Simulation summary

We ran r²SCAN on a Zn atom (bonded to 4 O; to 5 O without the defect; 3.81 Å from the defect) at an O vacancy holding one H (charge -1; as H on metal; the missing O was bonded to 2 In, 1 Ga and 1 Zn; nearest metals In at 1.3 Å, In at 2.1 Å, Ga at 2.3 Å, Zn at 2.7 Å and Ga at 3.4 Å) in a-InGaZnO₄ model prepared by cooling at 3 K/ps (remark: such values missed their lab check; a learned potential made the glass; metals trap two of the electrons, and in HSE06 such forms are almost never as stable as charge +1) and found that its ⁶⁷Zn quadrupole coupling constant (C_Q) is -23.4 MHz and its electric field gradient asymmetry parameter is 0.63.